Simulation summary

InAlGaN3 (Cm, No. 8) by DFT-PBE => energy relative to the composition-weighted average of InGa2N3 and InAl2N3 in their Cm forms -1.824 meV per atom
In2AlGa3N6 (Cm, No. 8) by SCAN => energy relative to the composition-weighted average of InGa2N3 and InAl2N3 in their Cm forms -0.262 meV per atom